Computed values

crystal & case & theory & remark & energy of adsorption before the reaction step (negative if bound) [eV] & ΔE$_{rxn}$ (separated reactants → product) [eV] \\
\hline
clean rutile SnO$_{2}$(110) surface & ligand transfer O* + PF5 → O-PF4* + F*, which hands F to a top Sn atom (originally bonded to 5 O), cell area 1.29 nm² & RPBE//r2SCAN+rVV10 & not checked against measurements; sensitive to the slab's thickness & -0.37 & -0.56 \\